{"formula": "RuO4* dissociation to RuO3* + O* on CO/Ru(0001) with 7.9 CO species/nm²", "case": "1.02 nm² cell", "xc": "optB88-vdW//rev-vdW-DF2", "remark": "the same calculation in rev-vdW-DF2 missed its lab check on clean surfaces' barriers; the clean surface's value is doubtful; the top lies below the separated reactants or products", "ETS(covered) − ETS(clean), both relative to the gas phase [eV]": 1.13}